DFT results

Crystal & Space group & System & Functional & Remark & Result \\
\hline
tetragonal Ag2MgSiSe4 & I-42m & - & GGA-PBEsol & - & elastic constant C13 49.90 GPa; elastic constant C33 70.26 GPa; elastic constant C44 19.78 GPa; Poisson's ratio (Hill average) 0.380 \\
cubic Ga2PdRu & Fm-3m & - & r²SCAN & - & density of states within about 0.2 eV of the Fermi level 0.396 states/eV per atom; mean Fermi velocity 5.112 10⁵ m/s \\
triclinic Bi3Sc2SbTe9 & P1 & neutral vacancy on the bismuth sublattice (site 3 of 3), 30-atom cell & r2SCAN+D3(BJ) & - & mean outward shift of the defect site's first shell of neighbours -0.051 Å; largest shift of a host atom 0.206 Å \\
orthorhombic SnNi2Sb & Pmmn & - & GGA-PBEsol & - & energy of formation -0.3 eV per atom \\
MgTiZn & P4/nmm & - & PET-MAD-S 1.6 (machine-learned potential) & - & bulk modulus 65 GPa \\
orthorhombic MoHfN2 (100) surface & Pnma & 10.9 Å film & GGA-PBEsol & - & theoretical band gap 0.0 eV \\
monoclinic Pt3HfSe8 & C2/m & 2D slab, 1 layer & r2SCAN+D3(BJ) & - & ionization potential 5.6 eV \\
monoclinic BeAs2 & C2/c & - & GGA-PBEsol & - & energy of formation -0.1 eV per atom \\
GaAl2BAs4 & Pmm2 & neutral As-on-Al antisite, 64-atom cell, from the pure elements & HSE & doubtful: it includes the strain energy of another functional's geometry & defect formation energy 2.9 eV \\
tetragonal Rh3Ti2Mg & P4/mmm & rhodium-site nickel (next to 4 Mg, 6 Rh and 4 Ti), 1 in 12 & HSE & - & density of states within about 0.4 eV of the Fermi level 0.473 states/eV per atom \\
tetragonal Al5Co4Mn (110) surface & P4/mmm & 4.0 Å film & GGA-PBEsol & - & net moment 0.4 μB per atom \\
monoclinic Li3Na2SbO5 & Cm & - & MACE-MPA-0 (machine-learned potential) & - & shear modulus (Hill average) 42.08 GPa; Young's modulus (Hill average) 104.0 GPa; highest zone-centre vibration of the computed cell 599.8 cm⁻¹; energy of mixing from Li5SbO5 and Na5SbO5 in the C2/m structure 52.76 meV/atom; Poisson's ratio (Hill average) 0.236; longitudinal speed of sound in a polycrystal 5.924 km/s \\
NbPd14Zn & P4/mmm & neutral Pd vacancy (site 3 of 5), 32-atom cell, from the pure elements & PET-OMAD-S (machine-learned potential) & - & defect formation energy 1.7 eV \\
monoclinic Cu2Ag5 (100) surface & C2/m & 4.7 Å film & r²SCAN & - & surface energy 1.2 J/m² \\
trigonal LaLi2NaP2 (11-20) surface & P-3m1 & 4.3 Å film & MS0 & - & theoretical band gap 1.7 eV \\
rhombohedral SnPb3O6 (11-20) surface & R-3 & 5.9 Å film & GGA-PBEsol & - & theoretical smallest direct gap 1.153 eV \\
Yb7Au3 & P63mc & La substituting for Yb (site 1 of 3), 1 in 28 & r²SCAN & - & lattice constant a 10.17 Å; lattice constant c 6.397 Å; mean distance from the doped site to its 3 nearest neighbours 3.029 Å; change in volume per atom 0.845 % \\
monoclinic Al8Mo2Ti & Cm & - & HSE & - & density of states within about 0.4 eV of the Fermi level 0.296 states/eV per atom \\
monoclinic Pb5Mg3S7Se & Cm & - & M11 & - & theoretical widest gap near the Fermi level 4.863 eV; theoretical gap between filled and empty levels 4.863 eV \\
tetragonal ZnCdMg2Se4 & I-42m & - & LDA & - & theoretical widest gap near the Fermi level 1.450 eV; theoretical gap between filled and empty levels 1.450 eV \\
SnGe3 & I-42d & neutral Sn vacancy, 32-atom cell & HISS & - & density of states within about 0.4 eV of the Fermi level 0.148 states/eV per atom \\
orthorhombic Zn2Fe (001) surface & Cmcm & 4.2 Å film & HISS & - & net moment 1.0 μB per atom \\
monoclinic SnIn2CaTe4 & P2/m & indium-site lead (site 2 of 2), 1 in 8 & HSE & - & density of states within about 0.4 eV of the Fermi level 0.342 states/eV per atom \\
TiNb2Ru3 & P4/mmm & (110) surface, 6.4 Å film & r2SCAN+SOC & - & work function 4.5 eV \\